At the rev-vdW-DF2 on r2SCAN+rVV10 geometries level, a single Y atom on free-standing graphene with a three-atom vacancy (remark: the same calculation in r2SCAN+rVV10 missed its lab check) shows an E$_b$ at the lowest-energy site, relative to the free atom (positive = bound) of 6.86 eV, an energy at the penetration transition state, referenced to the free atom of -6.16 eV, an energy at the global minimum site vs. adatom on the pristine sheet of -5.16 eV and an energy of the penetration transition state referenced to the adatom on the pristine sheet of -4.47 eV.
At the rev-vdW-DF2//r2SCAN+rVV10 level, the reaction O-H* + HfCp(NMe2)3 → O-Hf(C5H5)(NMe2)2* + HNMe2 (HfCp(NMe2)3 = (cyclopentadienyl)tris(dimethylamido)hafnium) at a full inhibitor layer of isopropanol (bound by iPrOH + OH* → C3H7O* + H2O; 5.0 per nm²), less one molecule per cell, on OH-terminated amorphous HfO$_2$ (6.7 OH nm⁻²) (1.19 nm² surface unit cell) (remark: not checked against measurements; from a constrained structure, not a true saddle; one patch of a glass that a learned potential made) shows an apparent barrier (transition state vs. separated reactants) of 3.81 eV, an activation barrier relative to the adsorbed state of 4.44 eV and a transition-state energy difference between the inhibited and uninhibited surfaces (inhibited − uninhibited, each at its best site) of 5.21 eV.
At the scalar-relativistic r2SCAN level, a pair of neutral Mg and Fe atoms in vacuum (Fe → Mg (at rest), vs. E$_{lab}$, classical scattering on the repulsive part of V(r), lowest state found) (remark: not checked against measurements) shows an elastic stopping cross section at 330 eV of 398 eV Å², an elastic stopping cross section at 989 eV of 681 eV Å², an elastic stopping cross section at 3298 eV of 1050 eV Å² and an elastic stopping cross section at 9893 eV of 1440 eV Å².
According to HSE06 (partly with r2SCAN force constants) + T-matrix and Boltzmann transport, a substitutional Ru impurity in diamond cubic silicon [Fd$\bar{3}$m] (neutral defects at 1e20 cm⁻³) (remark: the same calculation in r2SCAN missed its lab check; from a small supercell, whose images affect the defect strongly) has a κ$_L$ at 200 K of 119 W/m·K, a κ$_L$ at 400 K of 65.3 W/m·K and a κ$_L$ at 600 K of 46.2 W/m·K.
At the RPBE//rev-vdW-DF2 level, *CH$_2$NH → *CH$_2$N + *H over Ir(111) shows a barrier height from the adsorbed reactant to the transition state of 1.31 eV and an E$_a$,app (from the gas-phase reactant) of 0.31 eV.
According to r2SCAN+rVV10, a vacuum-separated ZrO$_2$ ($\bar{1}$11) slab containing 5 cation layers and constructed from the monoclinic structure (space group P21/c) (after adsorption of 1 H$_2$O per 44 Å² on each of the two surfaces) (remark: not checked against measurements) has a Δd_1,2/d$_{bulk}$ (cation layers counted from the surface, average of both surfaces) of 0.1 % and a Δd_2,3/d$_{bulk}$ (cation layers counted from the surface, average of both surfaces) of 0.2 %.
At the HSE06 at r2SCAN's lattice level, a C–Ge defect pair (C$_\text{O}$–Ge$_\text{Si}$) in α-quartz silica (C1-symmetric defect with net charge 0) shows a carbon–silicon bond distance in the defect center of 1.795 angstrom.
At the binary-encounter-Bethe (BEB) theory on Hartree-Fock orbitals with an ωB97M-V threshold level, gaseous InMe2(OH2) (name: aquadimethylindium) (remark: not checked against measurements) shows a σ$_{max}$ (total electron-impact ionization) of 13.0 Å² and a peak position of the electron-impact ionization cross section of 74 eV.
At the PBEsol + transition-state theory with r2SCAN vibrations level, orthorhombic calcium monosilicide (CaSi) [Cmcm] (0.2 at% Si above stoichiometry) (remark: the same calculation in r2SCAN missed its lab check on diffusion in compounds; a lower path may exist) shows an E$_a$(D$_f$.u., ∥ a, 300 °C) for net transport of whole formula units, non-tracer of 1.78 eV, a common logarithm of the a-axis net-transport diffusivity (not the tracer value) of whole formula units in cm²/s at 100 °C of -26.8, a common logarithm of the a-axis net-transport diffusivity (not the tracer value) of whole formula units in cm²/s at 300 °C of -18.3 and a common logarithm of the a-axis net-transport diffusivity (not the tracer value) of whole formula units in cm²/s at 400 °C of -16.0.
According to PBE0-D3(BJ), the gas-phase reaction ZnCl(NH2) → ZnCl + NH2 (remark: not checked against measurements) has a bond dissociation enthalpy, ΔH_298 of 330.6 kJ/mol and an entropy of reaction at 298 K and 1 bar of 144 J/(mol K).
At the DD-PBE0 on HSE06 geometries level, a F–vacancy defect pair (F$_\text{N}$–V$_\text{Ga}$) in wurtzite gallium nitride (charge +1, spin 1, about Cs symmetry, nucleus: Ga with 4 N at 1.92 to 1.95 Å, 1.92 Å from the atom with the most spin, mean of 2 alike) (remark: the ground state is unsure) shows a C$_Q$(⁶⁹Ga) of -9.40 MHz and an atomic spin population (Voronoi partitioning) of -0.004 electrons.
At the r2SCAN+rVV10 level, a surface Ru atom (bonded to H and 9 Ru; 1.2 Å below the adsorbate-free surface's top heavy atom) beside the adsorbed product of the step SiMe3(NMe2) → SiMe3* + NMe2* on Ru(0001)-(2×2) with 0.25 ML of O in hcp sites (areal coverage of 0.99 per square nanometer) (remark: the product may have lower forms) shows a d_Ru-H of 1.96 angstrom, a smallest bond length d(Ru–Ru) of 2.54 angstrom and a largest bond length d(Ru–Ru) of 2.73 angstrom.
At the HSE06 ΔSCF on r2SCAN geometries level, a Sn–vacancy defect pair (Sn$_\text{Ga}$–V$_\text{O}$) in beta-gallium oxide [C2/m] (charge +1, on the O site with 3 Ga at 1.84 to 1.94 Å and the Ga site with 4 O at 1.84 to 1.87 Å, atom: O with 2 Ga at 1.84 to 1.94 Å and 1 Sn at 2.05 Å, 2.0 Å from the defect) (remark: such values missed their lab check) shows an O 1s core-level shift relative to the same site in the perfect crystal of -0.08 eV and an O 1s binding energy minus its site-averaged value in the defect-free lattice of 0.05 eV.
At the r2SCAN+rVV10 level, fluorinated α-Al2O3(0001), with 15.3 bridging F per nm², after adsorbing 2.9 HF per nm² (1.37 nm² cell) (remark: a rebuilt layer, which a real surface needn't reach) shows a mean Bader charge of lifted surface O bonded to 2 H from the added atoms, before modification of -1.72 e, a mean Bader charge after the modification, lifted surface O bonded to 2 H of the added atoms of -1.31 e, a ⟨d(O–Al)⟩ before modification (unbroken back bonds, lifted surface O bound to 2 added H) of 1.919 angstrom and an average length of the intact O–Al back bonds after surface modification (lifted surface O bonded to 2 added H) of 1.908 angstrom.
According to r2SCAN molecular dynamics, one impact of a neutral 25 eV Ar atom on structurally rearranged model of a-Si$_3$N$_4$ with F and NH species (incident along the normal, aimed at a point 0.1 Å from the highest Si atom, on a line that passes 0.69 Å from F 0.6 Å above the top and 0.10 Å from Si 0.8 Å below the top, slab at 0 K, at the moment of the greatest force on the projectile) (remark: one trajectory, not a mean; a learned potential made the glass) has a projectile force F$_{proj}$ of 25.8 eV/Å, a projectile–F nearest-neighbor distance of 1.61 angstrom, a projectile depth below the topmost host atom (negative if above) of -1.84 angstrom and a projectile kinetic energy of 13.94 eV.
According to DFT-PBEsol, polar orthorhombic (Pca21) Hf$_{0.5}$Zr$_{0.5}$O$_2$ with Y on 12.5% of the cation sites and compensating vacancies on 3.12% of the O sites ((111) film, in-plane biaxial strain 0%, a single quasi-random Hf$_{14}$Zr$_{14}$Y$_4$O$_{62}$ configuration) (remark: not checked against measurements) has a mean static k value at fixed strain of 26.0, an ε$_⊥$ (static, normal to the film plane, fixed strain) of 25.4, a direction-averaged optical permittivity of 5.14, a clamped static relative permittivity along a (long axis) of 21.8, an ε$_{22}$(0), electronic plus ionic, at fixed strain of 26.2 and a static dielectric constant along the polar c axis at fixed strain of 29.9.